Calculated properties

CoCp(CO) adsorbed on Co/Si-terminated CoSi(100) / rev-vdW-DF2 (remark: some starts fell apart, so it may be short-lived) / net Bader charge on the adsorbate -0.29 e / work function change on adsorption (one adsorbate per 1.17 nm²) -0.39 eV / highest harmonic wavenumber of the adsorbate 3155 cm-1
pair of neutral Ne and Cs atoms in vacuum, lowest-energy electronic solution found, vs. two non-interacting atoms / scalar-relativistic ωB97M-V (remark: not checked against measurements) / interaction energy (1.2 Å apart) 42.50 eV / interaction energy (1.3 Å apart) 29.81 eV / interaction energy (1.4 Å apart) 21.35 eV / interaction energy (1.5 Å apart) 15.43 eV / interaction energy (1.6 Å apart) 11.14 eV / interaction energy (1.8 Å apart) 5.692 eV
amorphous SiO₂ with a surface OH density of 4.1 nm⁻², reaction O-H* + Si2H6 → O-SiH2(SiH3)* + H2 (first ligand exchange), cell area 1.45 nm² / transition-state theory on HSE06-D3(BJ)//r2SCAN+rVV10 (remark: r2SCAN+rVV10 missed its lab check on barriers; one patch of a glass that a learned potential made) / log10 of the rate of crossing the barrier in s⁻¹ (from the gas at 1 Torr, per free site, 100 °C) -11.9 / log10 of the rate of crossing the barrier in s⁻¹ (from the gas at 1 Torr, per free site, 200 °C) -9.3 / log10 of the rate of crossing the barrier in s⁻¹ (from the gas at 1 Torr, per free site, 300 °C) -7.6 / log10 of the rate of crossing the barrier in s⁻¹ (from the gas at 1 Torr, per free site, 400 °C) -6.3 / log10 of the rate constant of crossing the barrier in s⁻¹ (from the adsorbed state, 100 °C) -9.9 / log10 of the rate constant of crossing the barrier in s⁻¹ (from the adsorbed state, 200 °C) -5.5
Ir in Fm-3m, free-standing 0.77 nm thick (100) film, 4 atomic layers, with 6.7 O atoms/nm² adsorbed in an ordered layer on the top face, 300 K, current along [001] / PBEsol + non-self-consistent spin-orbit coupling on rescaled r2SCAN geometries (remark: not checked against measurements) / ballistic conductance per width 12.2 G₀/nm / ballistic conductance per cross-sectional area 1.23 ×10¹⁵ S/m² / ratio to the bulk's ballistic conductance per area 0.631 / ratio to the bulk's conductivity (at the same constant relaxation time) 0.310 / ratio to the clean film's ballistic conductance (along the same crystal direction) 0.668
face-centered cubic random alloy of composition Ir₀.₆₆₇Ru₀.₃₃₃ / r²SCAN / mean Bader charge of Ir -0.13 e / mean Bader charge of Ru 0.27 e
Nb2OsB2 in P4/mnc, r2SCAN structure / r2SCAN + Boltzmann transport with a constant mean free path (remark: this method missed its lab check; the bands' parts of the mean Hall coefficient nearly cancel, so unequal scattering could change even its sign) / apparent carrier density from the size of the mean Hall coefficient at 295 K 3.87 ×10²² cm⁻³ / Hall mobility at 295 K per nm of mean free path 0.917 cm²/(V s)
a free-standing (0001) film of 4 cation layers cut from wurtzite (P63mc) AlN, 2×2 cell, with 1 × (N³⁻ added on the positive face and N³⁻ taken off on the negative face) per 33 Å² cell / LDA on r2SCAN+rVV10 geometries (remark: not checked against measurements; unsure, as the film's gap is nearly or fully closed in r2SCAN+rVV10) / surface energy (mean of both faces) 3.4 J/m² / energy relative to the bulk wurtzite (P63mc) phase 872.3 meV per cation / vacuum level at the polarization's positive face minus that at its negative face -0.08 eV
Er-substituted m-phase HfO₂ (P21/c) with an Er cation fraction of 6.25% and a compensating O-vacancy fraction of 1.56%, lattice-matched to the polar phase's (001) plane under +2% biaxial strain, own minimum-energy orientation, cation disorder from a single Hf₃₀Er₂O₆₃ SQS / GGA-PBEsol (remark: not checked against measurements) / shortest edge of the pseudocubic cell 5.132 Å / middle edge of the pseudocubic cell 5.143 Å / longest edge of the pseudocubic cell 5.345 Å
a single Al adatom on one layer of pseudomorphic Al on Cu(111) / r2SCAN+rVV10 (remark: this method missed its lab check on metal adatoms; the adatom is metastable, as it's lower once it enters or rearranges the surface; the adatom is partly embedded, or the surface buckles under it; the added element's arrangement is assumed) / adsorption energy from the free atom (negative if bound) -3.033 eV
anatase polymorph of TiO₂ with 1 Al and 1 P incorporated substitutionally at Ti sites for every 16 formula units, most stable of the configurations tested, unstressed, P1 space group, axes in the ideal anatase setting with a ≤ b / LDA (remark: the same calculation in PBEsol on the r2SCAN+rVV10 structure missed its lab check; one mode may be slightly unstable) / optical permittivity along a 6.50 / optical permittivity along b 6.07 / optical permittivity along c 5.67
chlorine substituting for oxygen in amorphous indium gallium zinc oxide (In:Ga:Zn = 1:3:6), O site with bonds to Ga (1.82, 1.83 Å) and Zn (1.98 Å) before defect formation, εF at the CBM, μ = ½E(Cl₂) and ½E(O₂) / DD-PBE0 (remark: a learned potential made the glass; not checked against measurements; one site in one model) / formation energy (charge +1) 3.53 eV
bare (110) face of tungsten, reaction Hf(NMe2)4 → C8H23HfN4* + H* (by C-H scission; Hf(NMe2)4 = tetrakis(dimethylamido)hafnium) at a full inhibitor layer of butyl(dimethylamino)dimethylsilane (bound by SiMe2(nBu)(NMe2) → SiC8H20N* + ½ H2; 2.0 per nm²), 1.48 nm² slab cell, gas phase at 10 Pa / transition-state theory on optB88-vdW//r2SCAN+rVV10 (remark: not checked against measurements; an unconfirmed saddle; assumes that the H is carried off; the inhibitors move aside, over an unknown barrier; with estimated vibrations) / log10 of the net rate per site in s⁻¹, ignoring competing reactions (150 °C) -10.4 / log10 of the net rate per site in s⁻¹, ignoring competing reactions (250 °C) -9.7 / log10 of the net rate per site in s⁻¹, ignoring competing reactions (350 °C) -9.2